First-principles data

r2SCAN+SOC gives Ta10Nb3(010) in P-1 (d_slab = 16.2 Å) an average DOS within approximately ±0.2 eV of the Fermi level of 1.276 states/eV per atom.
r2SCAN+SOC gives Y2PdGa2(010) in C2/m (d_slab = 8.6 Å) an average DOS within approximately ±0.2 eV of the Fermi level of 0.750 states/eV per atom.
DFT (PBEsol) predicts that NbMo4Cr in P4/mmm has an average DOS within approximately ±0.2 eV of the Fermi level of 0.651 states/eV per atom, a Voigt–Reuss–Hill shear modulus of 104.8 GPa, a Hill-averaged Young's modulus of 277.1 GPa, a C11 of 455.9 GPa, a C12 of 153.9 GPa and a C13 of 164.8 GPa.
DFT (PBEsol) predicts that Co5Ga6(001) in Immm (d_slab = 18.0 Å) has an average DOS within approximately ±0.2 eV of the Fermi level of 0.557 states/eV per atom.
vdW-DF3-opt2 gives Ag8Cu in C2/m an average DOS within approximately ±0.2 eV of the Fermi level of 0.269 states/eV per atom.
r2SCAN+SOC gives V7Sn in I4/mmm an average DOS within approximately ±0.2 eV of the Fermi level of 1.168 states/eV per atom.
LDA (VWN) gives WFe3(111) in Pm-3m (d_slab = 6.2 Å) an average DOS within approximately ±0.2 eV of the Fermi level of 1.350 states/eV per atom, a spin polarization near E_F of 6.57 % and a largest single-site spin moment (m_max) of 1.260 Bohr magnetons.
rVV10 predicts that CaMnIrGe2(100) in I-4m2 (d_slab = 6.0 Å) has an average DOS within approximately ±0.2 eV of the Fermi level of 0.537 states/eV per atom, a spin polarization near E_F of -6.00 % and a largest single-site spin moment (m_max) of 3.205 Bohr magnetons.
vdW-DF3-opt2 gives Nb3S4 in P-3m1 an average DOS within approximately ±0.2 eV of the Fermi level of 0.330 states/eV per atom.
DFT (PBEsol) predicts that TiMo2Ga2(100) in P4/mbm (d_slab = 10.0 Å) has an average DOS within approximately ±0.2 eV of the Fermi level of 0.744 states/eV per atom.
HSE06 hybrid DFT predicts that MgCuSb(10-10) in P63mc (d_slab = 3.7 Å) has an average DOS within approximately ±0.2 eV of the Fermi level of 0.205 states/eV per atom.
optPBE-vdW gives the (001) surface of TiTa2W4 in C2/m (7.1 Å film) an average DOS within approximately ±0.2 eV of the Fermi level of 1.014 states/eV per atom.